monoclinic PbTlI$_{2}$Br in P2$_{1}$/m by AM05 -> effective mass of electrons 0.31 mₑ
rhombohedral BiNbLi$_{2}$O$_{6}$ in R3 by MACE-MPA-0 (machine-learned potential) -> elastic constant C$_{44}$ 17.93 GPa, isotropic Poisson ratio (VRH) 0.327, speed of sound (longitudinal, polycrystalline) 4.556 km/s, polycrystalline shear wave velocity 2.308 km/s, Debye temperature from elastic constants 332.4 K
monoclinic SnSSe in C2/m, uniaxially strained by +0.5% along [010] by PBE+D3(BJ) (remark: doubtful) -> effective mass of electrons 0.34 mₑ
monoclinic NbTaN$_{2}$ in C2/m, +1.5% shear deformation between [001] and [010] by PBE -> near-Fermi-level density of states (DOS, window half-width ≈ 0.2 eV) 0.351 states/eV per atom, energy relative to the unstrained structure 1.186 meV per atom, shear stress σ$_{s}$ 2.316 GPa
cubic rubidium tribromoplumbate, at a pressure of 6 GPa by PBE -> reciprocal of the direction-averaged inverse hole effective mass 0.070 mₑ
CuIn in Imma by PBEsol -> average volume per atom 17.1 A^3/atom
orthorhombic HfAl$_{2}$SrO$_{6}$ in Imm2, (001) in-plane biaxial strain of +1.6% by PBE -> effective mass of electrons 1.25 mₑ
barium calcium tin oxide (BaCaSn$_2$O$_6$) in P4/mmm by revPBE+D3 (remark: doubtful) -> reciprocal of the direction-averaged inverse hole effective mass 1.085 mₑ
CdZnSe2 in I-42d by r2SCAN -> average volume per atom 25.5 A^3/atom
Hf5ZrN6 in P-62m, +0.75% uniaxial strain along [0001] by PBEsol -> near-Fermi-level density of states (DOS, window half-width ≈ 0.4 eV) 0.272 states/eV per atom
LiZnPO4 in I-4, +1% uniaxial strain along [001] by PBEsol -> calculated direct band gap 5.106 eV
rock-salt TaC in Fm-3m by PBE (remark: without LO-TO splitting) -> highest optical phonon frequency at Γ 538 cm⁻¹